Computed values

Within PBEsol, ordered Mg₀.₄Cd₀.₂Hg₀.₂Zn₀.₂S (Cm) is found to have an electron effective mass of 0.18 electron masses.

KTlAg4Nb2S8 (Pm) was studied in vdW-DF-C09 (remark: doubtful), where its electron effective mass equals 1.30 electron masses.

Within PBEsol, Al₂BaS₂Se₂ (Cccm) (remark: doubtful) is found to have an electron effective mass of 0.63 electron masses.

Cu₂S₃SiTeZn (Cm) was studied in HSE06, where its electron effective mass equals 0.23 electron masses.

Within BEEF-vdW, AuKPRb (Ama2) is found to have an electron effective mass of 0.44 electron masses.

ordered Hg₀.₂₅Zn₀.₂₅Cd₀.₅S₀.₂₅Se₀.₇₅ (Cm) was studied in TASK, where its electron effective mass equals 0.14 electron masses.

Within WC, AlBa₂NbO₆ (Fm3̄m) (remark: doubtful) is found to have an electron effective mass of 0.99 electron masses.

Within r2SCAN, InB3N4 (P-43m) is found to have an electron effective mass of 0.82 electron masses.

Within AM05, SnSiS4 (I-4) (remark: doubtful) is found to have an electron effective mass of 0.48 electron masses.

AcO₆ScW (P312) was studied in optB88-vdW, where its electron effective mass equals 2.21 electron masses.

Within GLLB-SC, C₃HfTi₂ (P3m1) is found to have an electron effective mass of 0.55 electron masses.

Ga₂SeSi (I4̄2d) was studied in PBEsol+D3 (remark: doubtful), where its electron effective mass equals 0.18 electron masses.

Within PBEsol, Al₂Ga₃InP₆ (Cm) is found to have an electron effective mass of 0.36 electron masses.

CdF₂H₂O₂Sr (Pm) was studied in mTASK, where its electron effective mass equals 0.59 electron masses.

As₂CsK₂MgRb (R3m) was studied in BLYP, where its electron effective mass equals 0.23 electron masses.

CaLa₂O₆Ti (C2/m) was studied in PBEsol, where its electron effective mass equals 1.42 electron masses.

ordered Mg₀.₄Zn₀.₆S₀.₈Se₀.₂ (R3m) was studied in LDA, where its electron effective mass equals 0.16 electron masses.

Within WC, AuBrCs₂I₂Rb₂ (Cmmm) (remark: doubtful) is found to have an electron effective mass of 0.59 electron masses.

HfSe₄Sr₂ (Pbam) was studied in r2SCAN, where its electron effective mass equals 0.54 electron masses.

BeCdSe₄Zn₂ (Pmm2) was studied in TASK, where its electron effective mass equals 0.19 electron masses.

Within PBEsol, ordered Y₂Se₀.₅S₁.₅Te (C2) (remark: doubtful) is found to have an electron effective mass of 0.37 electron masses.

AuRhO2 (R-3m) was studied in PBEsol, where its electron effective mass equals 0.51 electron masses.

CuGaSnTe4 (I-4) was studied in HLE17 (remark: doubtful), where its electron effective mass equals 0.53 electron masses.

Within PBEsol+U, Cd₂Mg₃Te₆Zn (P1) is found to have an electron effective mass of 0.12 electron masses.